Hf3TiO8 [I-42m], neutral H interstitial, 24-atom cell, from the pure elements | TPSS (remark: doubtful: it includes the strain energy of another functional's geometry) | defect formation energy: 2.27 eV